[rev-vdW-DF2] CF2/Pt(111), clean surface, coverage 0.94 per nm², intact: shortest bond from adsorbate C to surface Pt = 2.04 Å